amorphous HfO2 with 6.7 OH per 100 Å² of surface, reaction O-[C4H12NSi]* + MoO2Cl2 → O-MoOCl2(O[C4H12NSi])* at a full inhibitor layer of bis(dimethylamino)dimethylsilane (bound by SiMe2(NMe2)2 + H* → SiC4H12N* + C2H7N; 1.7 per nm²), surface cell area 1.19 nm², p = 10 Pa by transition-state theory on optB88-vdW//r2SCAN+rVV10 (remark: not checked against measurements; an unconfirmed saddle; one patch of a glass that a learned potential made; with estimated vibrations) -> log10(k/s⁻¹) from the adsorbed state at 400 °C -5.0